Q: What does r2SCAN meta-GGA give for La₄NiPt₃ [Pmm2]?
A: The lanthanum 5d density of states at the Fermi energy per eV per lanthanum atom is 0.89, the lanthanum 4f density of states at the Fermi energy per eV per lanthanum atom is 0.090, the nickel 3d density of states at the Fermi energy per eV per nickel atom is 0.29 and the platinum 5d density of states at the Fermi energy per eV per platinum atom is 0.12.

Q: What does r2SCAN meta-GGA give for Cu₂Zn [I4₁/amd]?
A: The copper 3d density of states at the Fermi energy per eV per copper atom is 0.090 and the zinc 3d density of states at the Fermi energy per eV per zinc atom is 0.007.

Task: estimate the r2SCAN meta-GGA result for La₁₂Ir₅Pt₂ [C2/m].
Answer: lanthanum 5d density of states at the Fermi energy per eV per lanthanum atom 0.84, lanthanum 4f density of states at the Fermi energy per eV per lanthanum atom 0.079, iridium 5d density of states at the Fermi energy per eV per iridium atom 0.17 and platinum 5d density of states at the Fermi energy per eV per platinum atom 0.064

Task: estimate the r2SCAN meta-GGA result for Pd7GaTe2 [I4/mmm].
Answer: palladium 4d density of states at the Fermi energy per eV per palladium atom 0.39, gallium 4s density of states at the Fermi energy per eV per gallium atom 0.009, gallium 4p density of states at the Fermi energy per eV per gallium atom 0.13, tellurium 5s density of states at the Fermi energy per eV per tellurium atom 0.034 and tellurium 5p density of states at the Fermi energy per eV per tellurium atom 0.67

Task: estimate the r2SCAN+rVV10 result for Ba₂MgAg₃Sb₄ [P4̄m2].
Answer: barium 5d density of states at the Fermi energy per eV per barium atom 0.054, silver 4d density of states at the Fermi energy per eV per silver atom 0.025, antimony 5s density of states at the Fermi energy per eV per antimony atom 0.021 and antimony 5p density of states at the Fermi energy per eV per antimony atom 0.17

Q: What does r2SCAN meta-GGA give for La₅Rh₂Pt₂ [Cmce]?
A: The lanthanum 5d density of states at the Fermi energy per eV per lanthanum atom is 0.60, the lanthanum 4f density of states at the Fermi energy per eV per lanthanum atom is 0.066, the rhodium 4d density of states at the Fermi energy per eV per rhodium atom is 0.13 and the platinum 5d density of states at the Fermi energy per eV per platinum atom is 0.090.

Task: estimate the r2SCAN+rVV10 result for Ba₂BiSbTe₅ [Cmc2₁].
Answer: tellurium 5p density of states at the Fermi energy per eV per tellurium atom 0.058

Task: estimate the r2SCAN meta-GGA result for YPd₂In₂ [P4/nmm].
Answer: yttrium 4d density of states at the Fermi energy per eV per yttrium atom 0.87, palladium 4d density of states at the Fermi energy per eV per palladium atom 0.21, indium 5s density of states at the Fermi energy per eV per indium atom 0.046 and indium 5p density of states at the Fermi energy per eV per indium atom 0.52